Calculated properties

At the GGA-PBEsol level, Li2AgAl [F-43m] shows a formation energy from the elements of -0.25 eV/atom.

According to RPBE, HfTiBN [R3m] (remark: doubtful: it includes the strain energy of another functional's geometry) has a formation energy from the elements of -0.97 eV/atom.

According to GGA-PBEsol, a sheet of α-GeSe [Pnma] (1 layer) (remark: doubtful: it includes the strain energy of another functional's geometry) has a formation energy from the elements of -0.16 eV/atom.

According to PBE+D3, Ba3Sr3PbSnO2 [P-4m2] has a formation energy from the elements of -1.46 eV/atom.

According to PET-OMAD-S+D3(BJ) (machine-learned potential), Bi2Sb2Te3Se3 [Pm] has a formation energy from the elements of -0.23 eV/atom.

At the SevenNet-l3i5 (machine-learned potential) level, HfTa2Ge6 [C222] shows a formation energy from the elements of -0.31 eV/atom.

According to r²SCAN, Al2Ga6PAs7 [Cm] has a formation energy from the elements of -0.50 eV/atom.

According to GGA-PBEsol, HfZrSiGeO8 [I-4m2] (remark: doubtful: it includes the strain energy of another functional's geometry) has a formation energy from the elements of -2.96 eV/atom.

According to LDA, Co3Pd4 [C2/m] has a formation energy from the elements of 0.08 eV/atom.

In experiments on SnS2 (P-3m1), the formation enthalpy is -40 kcal/mol (berndtite). At the revPBE+D3(BJ) level, berndtite (tin disulfide) [P-3m1] (remark: doubtful: it includes the strain energy of another functional's geometry) shows a formation energy from the elements of -0.64 eV/atom.

At the LDA level, TaNBr [P3m1] shows a formation energy from the elements of -0.94 eV/atom.

According to PET-OMat-S (machine-learned potential), Pb3CdSn2Te3Se3 [Amm2] has a formation energy from the elements of -0.40 eV/atom.